DFT results

According to PET-OMat-S (machine-learned potential), TaSi4C5 in R3m (remark: without LO-TO splitting) has a highest Γ-point phonon frequency of 852 cm^-1. At the DFT (PBE) level, Ta2WMoC4 in Amm2 (-1.5% biaxial strain in the (010) plane) shows an average DOS within approximately ±0.2 eV of the Fermi level of 0.618 states/eV per atom. Experimentally, unstrained TiO2 (anatase, I41/amd) has an electron mass of 1 m_e (approximate). According to DFT (PBE), titanium(IV) oxide in #227 (-1.2% isotropic strain within the (001) plane) has an electron effective mass of 0.94 mₑ. At the MACE-MPA-0 (machine-learned potential) level, ordered In0.5Al1.5O3 in #12 shows a lowest ω_opt(Γ) (< 0 if imaginary) of 125.8 cm^-1.